Relaxed structures from a DFT study of these cases, among others:
- the reaction SnI2* + F* + HI(g) → SnI3* + HF(g) at a top Sn atom (originally bonded to 6 F) on SnF4(001)
- the reaction SnI3* + F* → Sn vacancy + SnFI3(g) at a top Sn atom (originally bonded to 6 F) on SnF4(001)
- the reaction Sn* + 4 F* → Sn vacancy + SnF4(g) at a top Sn atom (originally bonded to 6 F) on SnF4(001)
- the reaction Sn* + 4 F* + 3 HI(g) → Sn vacancy + SnFI3(g) + 3 HF(g) at a top Sn atom (originally bonded to 6 F) on SnF4(001)
- the etch reaction SnF4(s) + 3 HI(g) → SnFI3(g) + 3 HF(g) of bulk SnF4 (I4/mmm)
- the reaction SnI2* + F* + SiI4(g) → SnI3* + SiFI3(g) at a top Sn atom (originally bonded to 6 F) on SnF4(001)
- the reaction Sn* + 4 F* + 3 SiI4(g) → Sn vacancy + SnFI3(g) + 3 SiFI3(g) at a top Sn atom (originally bonded to 6 F) on SnF4(001)
- a top Sn atom (originally bonded to 6 F) carrying 2 I (the surface has 2 F fewer) on SnF4(001)

They can include metastable forms and reference structures, such as a clean host or a free molecule. Learned potentials proposed many of the starting structures, and made any amorphous part.

A slab (117 F, 3 I and 30 Sn atoms), relaxed in r2SCAN+rVV10 with the first 40 atoms held:
150
Lattice="12.8433 0 0 0.0001 12.8432 0 0 0 30" pbc="T T F"
F 6.421 -0.001 6
F 2.568 1.284 6
F 11.558 2.568 6
F 7.705 3.852 6
F 3.853 5.136 6
F 0 6.421 6
F 8.99 7.705 6
F 5.137 8.99 6
F 1.284 10.274 6
F 10.274 11.558 6
Sn 6.421 -0.001 7.871
F 4.495 0.642 7.851
F 10.916 0.641 7.852
Sn 2.568 1.284 7.872
F 0.641 1.926 7.852
F 7.064 1.926 7.851
Sn 11.558 2.568 7.872
F 3.21 3.21 7.852
F 9.632 3.211 7.852
Sn 7.705 3.852 7.872
F 5.779 4.495 7.852
F 12.201 4.494 7.852
Sn 3.852 5.137 7.872
F 1.926 5.779 7.852
F 8.348 5.779 7.852
Sn -0.001 6.421 7.871
F 4.495 7.063 7.851
F 10.916 7.063 7.852
Sn 8.99 7.705 7.872
F 0.642 8.347 7.852
F 7.063 8.348 7.852
Sn 5.137 8.989 7.872
F 3.21 9.632 7.852
F 9.633 9.632 7.852
Sn 1.284 10.274 7.872
F 5.779 10.916 7.852
F 12.201 10.916 7.852
Sn 10.274 11.558 7.872
F 1.927 12.2 7.852
F 8.348 12.2 7.852
F 6.422 0.002 9.759
F 12.839 0.008 9.817
F 2.573 1.284 9.762
F 5.143 2.568 9.844
F 11.552 2.571 9.762
F 1.289 3.846 9.808
F 7.704 3.849 9.762
F 3.863 5.136 9.762
F 10.253 5.125 9.809
F 6.436 6.403 9.798
F 12.839 6.417 9.761
F 2.563 7.705 9.795
F 8.989 7.699 9.762
F 5.14 8.989 9.762
F 11.562 8.991 9.803
F 1.281 10.277 9.761
F 7.703 10.273 9.807
F 3.853 11.566 9.82
F 10.27 11.566 9.761
F 8.986 1.296 9.852
Sn -0.001 0.002 11.707
F 4.546 0.62 11.738
F 10.91 0.638 11.721
Sn 8.988 1.28 11.742
F 0.632 1.931 11.714
Sn 5.131 2.567 11.734
F 3.212 3.222 11.703
Sn 1.285 3.852 11.698
F 5.827 4.479 11.736
F 12.201 4.49 11.678
Sn 10.28 5.134 11.697
F 1.936 5.78 11.688
Sn 6.419 6.419 11.687
F 4.495 7.06 11.671
F 10.916 7.064 11.682
Sn 2.568 7.705 11.685
F 0.644 8.35 11.694
F 7.066 8.343 11.68
Sn 11.559 8.991 11.693
F 3.212 9.629 11.68
F 9.643 9.662 11.678
Sn 7.708 10.268 11.697
F 12.191 10.92 11.702
F 5.793 10.956 11.715
Sn 3.846 11.557 11.711
F 1.925 12.206 11.702
F 8.299 12.209 11.718
F 7.047 1.886 11.762
F 9.591 3.22 11.753
F 8.342 5.755 11.755
F 8.946 1.197 13.628
F 2.593 1.27 13.622
F 5.123 2.55 13.619
F 11.51 2.608 13.646
F 1.287 3.889 13.585
F 3.915 5.156 13.645
F 10.314 5.152 13.583
F 0.029 6.421 13.623
F 6.404 6.455 13.575
F 2.595 7.714 13.575
F 9.037 7.834 13.581
F 5.14 9.034 13.584
F 11.571 8.989 13.581
F 1.316 10.288 13.623
F 7.676 10.289 13.586
F 3.881 11.542 13.598
F 12.811 12.826 13.593
F 10.162 11.534 13.701
F 7.672 3.544 13.913
F 8.371 5.809 15.235
F 0.702 1.9 15.41
F 10.836 0.691 15.51
Sn 2.707 1.266 15.524
Sn 11.659 2.553 15.532
F 3.237 3.254 15.527
Sn 3.897 5.144 15.535
Sn 0.036 6.433 15.512
F 4.515 7.089 15.535
F 10.941 7.064 15.515
Sn 9.016 7.713 15.466
F 0.663 8.365 15.517
F 7.083 8.367 15.513
Sn 5.141 9.01 15.468
Sn 1.262 10.311 15.513
F 12.169 10.919 15.487
F 12.275 4.496 15.583
F 1.973 5.82 15.554
F 3.218 9.653 15.571
F 5.889 10.917 15.64
Sn 10.218 11.596 15.589
F 1.904 12.216 15.587
F 4.527 0.642 15.663
F 9.747 3.315 15.716
F 5.844 4.539 15.655
F 9.684 9.618 15.693
Sn 7.805 3.934 15.758
F 8.265 12.042 15.873
F 8.968 7.516 17.333
Sn 6.532 11.9 17.339
F 2.386 1.481 17.374
F 11.704 2.485 17.407
F 3.883 5.181 17.411
F 0.017 6.473 17.386
F 5.201 8.984 17.355
F 1.239 10.259 17.391
F 10.539 11.704 17.44
F 7.959 4.625 17.522
I 7.085 1.804 17.562
I 4.182 11.937 18.611
I 8.024 10.345 18.869

A slab (117 F, 3 I and 30 Sn atoms), relaxed in r2SCAN+rVV10 with the first 40 atoms held:
150
Lattice="12.8433 0 0 0.0001 12.8432 0 0 0 30" pbc="T T F"
F 6.421 -0.001 6
F 2.568 1.284 6
F 11.558 2.568 6
F 7.705 3.852 6
F 3.853 5.136 6
F 0 6.421 6
F 8.99 7.705 6
F 5.137 8.99 6
F 1.284 10.274 6
F 10.274 11.558 6
Sn 6.421 -0.001 7.871
F 4.495 0.642 7.851
F 10.916 0.641 7.852
Sn 2.568 1.284 7.872
F 0.641 1.926 7.852
F 7.064 1.926 7.851
Sn 11.558 2.568 7.872
F 3.21 3.21 7.852
F 9.632 3.211 7.852
Sn 7.705 3.852 7.872
F 5.779 4.495 7.852
F 12.201 4.494 7.852
Sn 3.852 5.137 7.872
F 1.926 5.779 7.852
F 8.348 5.779 7.852
Sn -0.001 6.421 7.871
F 4.495 7.063 7.851
F 10.916 7.063 7.852
Sn 8.99 7.705 7.872
F 0.642 8.347 7.852
F 7.063 8.348 7.852
Sn 5.137 8.989 7.872
F 3.21 9.632 7.852
F 9.633 9.632 7.852
Sn 1.284 10.274 7.872
F 5.779 10.916 7.852
F 12.201 10.916 7.852
Sn 10.274 11.558 7.872
F 1.927 12.2 7.852
F 8.348 12.2 7.852
F 0.002 0.006 9.809
F 6.422 0.004 9.758
F 2.577 1.286 9.762
F 8.99 1.29 9.841
F 11.557 2.573 9.762
F 1.297 3.847 9.81
F 7.703 3.849 9.761
F 3.859 5.134 9.762
F 10.255 5.13 9.811
F 6.429 6.398 9.808
F 12.84 6.417 9.761
F 2.561 7.702 9.791
F 8.984 7.699 9.762
F 5.137 8.987 9.761
F 11.559 8.991 9.8
F 1.283 10.276 9.761
F 7.703 10.279 9.817
F 3.856 11.559 9.811
F 10.271 11.566 9.762
F 5.145 2.576 9.852
F 4.545 0.618 11.726
F 10.928 0.654 11.705
Sn 9 1.28 11.732
F 0.658 1.925 11.712
Sn 5.14 2.562 11.742
F 3.216 3.206 11.727
F 9.591 3.225 11.736
Sn 1.287 3.851 11.7
F 12.203 4.49 11.68
Sn 10.278 5.136 11.7
F 1.934 5.776 11.694
Sn 6.416 6.421 11.696
F 4.487 7.053 11.676
F 10.904 7.066 11.68
Sn 2.563 7.705 11.681
F 0.64 8.347 11.691
F 7.05 8.349 11.681
Sn 11.555 8.993 11.69
F 3.205 9.629 11.678
F 9.636 9.65 11.677
Sn 7.708 10.271 11.708
F 12.202 10.917 11.694
F 5.79 10.954 11.715
Sn 3.848 11.553 11.701
F 1.937 12.221 11.688
F 8.293 12.216 11.727
Sn 0.004 12.841 11.699
F 7.058 1.89 11.759
F 5.818 4.478 11.757
F 8.335 5.754 11.754
F 0.022 0.017 13.584
F 8.994 1.249 13.615
F 5.144 2.494 13.629
F 11.535 2.64 13.642
F 1.302 3.865 13.588
F 10.286 5.148 13.587
F 12.827 6.401 13.612
F 6.385 6.46 13.584
F 2.577 7.706 13.571
F 8.981 7.824 13.588
F 5.101 9.035 13.592
F 11.565 8.969 13.576
F 1.309 10.329 13.604
F 7.658 10.29 13.594
F 10.228 11.544 13.623
F 3.876 11.553 13.59
F 2.676 1.223 13.698
F 3.902 5.131 13.66
F 7.612 3.58 13.933
F 8.344 5.835 15.278
F 12.121 10.934 15.416
F 10.936 0.687 15.49
F 0.7 1.958 15.451
Sn 11.612 2.574 15.532
F 3.336 3.196 15.536
Sn 3.846 5.153 15.548
F 1.908 5.772 15.528
Sn 12.82 6.447 15.501
F 4.438 7.101 15.547
F 10.885 7.084 15.531
Sn 8.955 7.76 15.478
F 0.638 8.358 15.46
F 7.002 8.391 15.533
Sn 5.065 9.026 15.476
Sn 1.178 10.32 15.491
Sn 10.139 11.641 15.524
Sn 2.64 1.272 15.587
F 12.207 4.518 15.589
F 9.633 9.645 15.625
F 3.136 9.676 15.556
F 9.68 3.266 15.699
F 5.816 4.632 15.71
F 5.659 10.983 15.65
F 1.861 12.232 15.661
F 8.309 12.236 15.664
Sn 7.757 3.962 15.778
F 4.47 0.468 15.88
F 8.894 7.616 17.349
F 2.429 1.557 17.436
F 11.675 2.528 17.407
F 3.782 5.168 17.423
F 0 6.504 17.374
F 5.043 9.017 17.363
F 1.116 10.221 17.368
F 10.529 11.641 17.374
Sn 5.768 12.155 17.351
F 8.023 4.6 17.549
I 6.974 1.843 17.575
I 7.659 10.749 18.605
I 3.641 11.828 18.88

A slab (117 F, 3 I and 30 Sn atoms), relaxed in r2SCAN+rVV10 with the first 40 atoms held:
150
Lattice="12.8433 0 0 0.0001 12.8432 0 0 0 30" pbc="T T F"
F 6.421 -0.001 6
F 2.568 1.284 6
F 11.558 2.568 6
F 7.705 3.852 6
F 3.853 5.136 6
F 0 6.421 6
F 8.99 7.705 6
F 5.137 8.99 6
F 1.284 10.274 6
F 10.274 11.558 6
Sn 6.421 -0.001 7.871
F 4.495 0.642 7.851
F 10.916 0.641 7.852
Sn 2.568 1.284 7.872
F 0.641 1.926 7.852
F 7.064 1.926 7.851
Sn 11.558 2.568 7.872
F 3.21 3.21 7.852
F 9.632 3.211 7.852
Sn 7.705 3.852 7.872
F 5.779 4.495 7.852
F 12.201 4.494 7.852
Sn 3.852 5.137 7.872
F 1.926 5.779 7.852
F 8.348 5.779 7.852
Sn -0.001 6.421 7.871
F 4.495 7.063 7.851
F 10.916 7.063 7.852
Sn 8.99 7.705 7.872
F 0.642 8.347 7.852
F 7.063 8.348 7.852
Sn 5.137 8.989 7.872
F 3.21 9.632 7.852
F 9.633 9.632 7.852
Sn 1.284 10.274 7.872
F 5.779 10.916 7.852
F 12.201 10.916 7.852
Sn 10.274 11.558 7.872
F 1.927 12.2 7.852
F 8.348 12.2 7.852
F 0.001 0.005 9.808
F 6.422 0.004 9.759
F 2.577 1.286 9.762
F 8.991 1.289 9.841
F 11.557 2.573 9.762
F 1.297 3.847 9.81
F 7.703 3.849 9.761
F 3.859 5.134 9.762
F 10.256 5.13 9.811
F 6.429 6.397 9.807
F 12.84 6.417 9.761
F 2.561 7.701 9.791
F 8.984 7.699 9.762
F 5.137 8.987 9.761
F 11.56 8.991 9.8
F 1.283 10.276 9.761
F 7.703 10.279 9.816
F 3.857 11.558 9.81
F 10.271 11.565 9.762
F 5.145 2.575 9.851
F 4.545 0.618 11.725
F 10.929 0.654 11.705
Sn 9 1.28 11.731
F 0.658 1.925 11.712
Sn 5.141 2.562 11.741
F 3.217 3.205 11.726
F 9.591 3.225 11.735
Sn 1.288 3.851 11.699
F 12.203 4.489 11.681
Sn 10.278 5.136 11.7
F 1.934 5.776 11.695
Sn 6.416 6.42 11.695
F 4.487 7.053 11.676
F 10.904 7.066 11.68
Sn 2.563 7.704 11.681
F 0.64 8.346 11.691
F 7.05 8.348 11.68
Sn 11.555 8.993 11.69
F 3.205 9.628 11.677
F 9.636 9.65 11.677
Sn 7.708 10.271 11.706
F 12.203 10.917 11.694
F 5.79 10.954 11.714
Sn 3.849 11.552 11.7
F 1.937 12.22 11.687
F 8.293 12.216 11.727
Sn 0.004 12.841 11.698
F 7.058 1.889 11.758
F 5.818 4.477 11.757
F 8.336 5.753 11.754
F 0.023 0.017 13.584
F 8.994 1.249 13.615
F 5.145 2.493 13.629
F 11.536 2.638 13.642
F 1.303 3.863 13.588
F 10.287 5.147 13.587
F 12.828 6.4 13.611
F 6.384 6.46 13.582
F 2.577 7.706 13.571
F 8.982 7.824 13.586
F 5.1 9.035 13.59
F 11.565 8.969 13.576
F 1.308 10.329 13.603
F 7.659 10.289 13.593
F 10.228 11.545 13.622
F 3.875 11.553 13.589
F 2.677 1.221 13.695
F 3.9 5.13 13.658
F 7.613 3.581 13.93
F 8.345 5.836 15.275
F 0.7 1.955 15.45
F 12.122 10.935 15.416
F 10.934 0.687 15.491
Sn 11.612 2.574 15.531
F 3.337 3.195 15.534
Sn 3.846 5.152 15.545
F 1.908 5.771 15.528
Sn 12.821 6.447 15.5
F 4.437 7.1 15.546
F 10.885 7.083 15.53
Sn 8.955 7.76 15.475
F 0.639 8.358 15.46
F 7.002 8.39 15.531
Sn 5.065 9.024 15.473
Sn 1.178 10.319 15.49
Sn 10.139 11.642 15.522
Sn 2.641 1.271 15.583
F 12.209 4.518 15.588
F 9.634 9.646 15.624
F 3.137 9.676 15.555
F 5.659 10.981 15.648
F 9.68 3.268 15.699
F 5.817 4.632 15.706
F 1.862 12.231 15.659
F 8.308 12.234 15.664
Sn 7.758 3.964 15.775
F 4.472 0.464 15.878
F 8.894 7.617 17.346
Sn 5.765 12.158 17.345
F 2.433 1.555 17.432
F 11.677 2.528 17.407
F 3.784 5.164 17.421
F 0 6.504 17.374
F 5.043 9.015 17.361
F 1.117 10.222 17.366
F 10.527 11.639 17.373
F 8.022 4.603 17.546
I 6.97 1.847 17.572
I 7.655 10.755 18.606
I 3.639 11.827 18.876

A slab (117 F, 3 I and 30 Sn atoms), relaxed in r2SCAN+rVV10 with the first 40 atoms held:
150
Lattice="12.8433 0 0 0.0001 12.8432 0 0 0 30" pbc="T T F"
F 6.421 -0.001 6
F 2.568 1.284 6
F 11.558 2.568 6
F 7.705 3.852 6
F 3.853 5.136 6
F 0 6.421 6
F 8.99 7.705 6
F 5.137 8.99 6
F 1.284 10.274 6
F 10.274 11.558 6
Sn 6.421 -0.001 7.871
F 4.495 0.642 7.851
F 10.916 0.641 7.852
Sn 2.568 1.284 7.872
F 0.641 1.926 7.852
F 7.064 1.926 7.851
Sn 11.558 2.568 7.872
F 3.21 3.21 7.852
F 9.632 3.211 7.852
Sn 7.705 3.852 7.872
F 5.779 4.495 7.852
F 12.201 4.494 7.852
Sn 3.852 5.137 7.872
F 1.926 5.779 7.852
F 8.348 5.779 7.852
Sn -0.001 6.421 7.871
F 4.495 7.063 7.851
F 10.916 7.063 7.852
Sn 8.99 7.705 7.872
F 0.642 8.347 7.852
F 7.063 8.348 7.852
Sn 5.137 8.989 7.872
F 3.21 9.632 7.852
F 9.633 9.632 7.852
Sn 1.284 10.274 7.872
F 5.779 10.916 7.852
F 12.201 10.916 7.852
Sn 10.274 11.558 7.872
F 1.927 12.2 7.852
F 8.348 12.2 7.852
F 9.014 1.218 9.807
F 2.556 1.272 9.763
F 5.083 2.543 9.782
F 11.568 2.556 9.759
F 1.301 3.826 9.838
F 7.709 3.846 9.763
F 3.839 5.139 9.759
F 10.304 5.142 9.75
F 0.007 6.416 9.761
F 6.411 6.456 9.761
F 2.576 7.712 9.83
F 8.997 7.734 9.758
F 5.144 9.007 9.761
F 11.56 8.989 9.836
F 1.284 10.279 9.761
F 10.27 11.549 9.762
F 6.417 12.834 9.758
F 12.798 0.001 9.874
F 7.712 10.325 9.905
F 3.864 11.58 9.888
F 7.034 1.855 11.573
F 9.713 3.177 11.584
F 5.714 4.522 11.569
Sn 10.277 5.133 11.639
F 8.388 5.873 11.56
Sn 8.977 1.298 11.696
F 0.593 1.929 11.74
Sn 5.135 2.58 11.672
Sn 1.284 3.844 11.727
F 12.199 4.489 11.698
F 1.958 5.761 11.697
Sn 6.43 6.426 11.651
F 10.936 7.042 11.708
F 4.518 7.092 11.717
Sn 2.576 7.701 11.721
F 0.65 8.342 11.715
F 7.042 8.357 11.721
Sn 11.562 8.98 11.725
F 3.244 9.62 11.737
F 1.906 12.19 11.736
F 10.852 0.579 11.813
F 4.53 0.651 11.805
F 3.21 3.165 11.757
F 9.633 9.626 11.752
Sn 7.707 10.276 11.794
F 12.179 10.908 11.755
F 5.799 10.982 11.807
Sn 3.841 11.564 11.778
Sn 12.827 12.838 11.762
F 8.307 12.24 11.869
F 7.741 3.959 13.098
F 10.207 5.054 13.529
F 6.469 6.338 13.537
F 8.751 1.548 13.59
F 5.411 2.629 13.555
F 1.267 3.856 13.61
F 3.924 5.06 13.612
F 0.064 6.347 13.635
F 2.592 7.666 13.606
F 11.548 8.93 13.61
F 12.786 12.798 13.643
F 2.505 1.267 13.671
F 11.433 2.469 13.675
F 8.957 7.592 13.681
F 1.335 10.207 13.686
F 7.711 10.229 13.676
F 3.847 11.555 13.658
F 5.239 9.058 13.812
F 10.111 11.499 13.85
Sn 7.716 3.599 14.943
F 0.618 1.846 15.507
F 3.232 3.205 15.526
F 12.207 4.39 15.528
F 5.948 4.451 15.48
Sn 3.963 5.071 15.505
F 8.321 5.451 15.47
Sn 0.072 6.306 15.525
F 10.963 6.903 15.469
F 4.541 7.006 15.451
F 12.197 10.792 15.508
F 4.478 0.656 15.616
Sn 2.657 1.21 15.576
Sn 11.559 2.441 15.565
F 9.589 3.198 15.573
F 2.018 5.716 15.596
Sn 9.012 7.456 15.563
F 0.682 8.253 15.572
Sn 1.308 10.208 15.58
F 1.862 12.149 15.635
F 10.808 0.544 15.655
F 7.098 8.092 15.716
Sn 5.2 8.941 15.701
F 9.682 9.382 15.75
F 3.261 9.609 15.655
Sn 10.248 11.387 15.735
F 7.118 2.064 15.829
F 6.066 10.697 16.079
F 8.333 11.836 16.101
F 2.326 1.414 17.426
F 11.48 2.541 17.435
F 4.092 5.084 17.375
F 0.011 6.303 17.398
F 9.105 7.085 17.4
F 5.019 8.607 17.544
F 1.243 10.168 17.455
F 10.618 11.364 17.578
Sn 6.945 11.756 17.87
I 4.415 12.045 18.65
I 8.277 1.099 18.691
I 8.018 9.616 18.994

A molecule (1 F, 3 I and 1 Sn atoms), relaxed in r2SCAN+rVV10:
5
pbc="F F F"
Sn -0.03 0.022 0.024
F -1.324 0.977 1.06
I 1.138 1.847 -1.514
I -1.413 -1.776 -1.36
I 1.629 -1.071 1.789
